crystal & space group & theory & result \\
\hline
La$_{3}$Rh$_{2}$Ga$_{3}$ & P$\bar{6}$2m & r2SCAN & real dielectric function ε$_{1}$(633 nm) -5.6; ε″(633 nm) 15 \\
Cs$_{2}$LiNbTe$_{4}$ & Fddd & r2SCAN+rVV10 & mean atoms-in-molecules (AIM) basin volume for Cs 41.8 Å³; mean atoms-in-molecules (AIM) basin volume for Li 3.9 Å³; mean atoms-in-molecules (AIM) basin volume for Nb 18.3 Å³; mean atoms-in-molecules (AIM) basin volume for Te 54.4 Å³ \\
Cs$_{6}$AuH$_{4}$ & Cmcm & r2SCAN+rVV10 & free-carrier plasma frequency 1.57 eV; rms band velocity at the Fermi level 2.92 ×10⁵ m/s; resistivity–mean free path product (ρλ) 60.4 ×10⁻¹⁶ Ω m²; lowest Drude plasma frequency 0.96 eV; maximum Drude plasma frequency 2.28 eV; ρλ product along the best axis 29.8 ×10⁻¹⁶ Ω m² \\
Cs$_{3}$CaCd$_{2}$Br$_{9}$ & P$\bar{3}$m1 & r2SCAN+rVV10 & mean atoms-in-molecules (AIM) basin volume for Cs 39.8 Å³; mean atoms-in-molecules (AIM) basin volume for Ca 13.2 Å³; mean atoms-in-molecules (AIM) basin volume for Cd 16.4 Å³; mean atoms-in-molecules (AIM) basin volume for Br 38.5 Å³ \\